Simulation summary

O interstitial in amorphous InGaZnO4, at a site where it rests at charge 0 as a peroxide ion, with O bonded to In at 2.15 Å, Ga at 2.20 Å, In at 2.30 Å, and O bonded to Ga at 1.95 Å, Zn at 2.13 Å, Fermi level at the conduction band minimum, against ½O2; HSE06 hybrid DFT (remark: a learned potential made the glass; not checked against measurements, and a related check on crystals missed; one site in one model); E_f (q = 0) 0.90 eV
Ru(cyclo[C(CH(CH3)2)CHCHC(CH2)CHCH])(chd) adsorbed on Ru(0001), chd: 1,3-cyclohexadiene; optB88-vdW//rev-vdW-DF2 (remark: the same calculation in rev-vdW-DF2 missed its lab check); E_form (ref. Ru(s), CH4(g), H2(g)) 12.01 eV
H_ad on Cp/Mo(110) with a Cp surface density of 2.3 nm⁻², 1.75 nm² of surface per periodic cell; optB88-vdW//rev-vdW-DF2 (remark: the same calculation in rev-vdW-DF2 missed its lab check on clean surfaces); reaction energy of formation from gaseous H2 -0.66 eV
CCHC on the (111) surface of rhodium; r2SCAN+rVV10//rev-vdW-DF2 (remark: the same calculation in rev-vdW-DF2 missed its lab check; the slab's lower magnetic state isn't used); E_form using CH4 gas and H2 gas as references 4.15 eV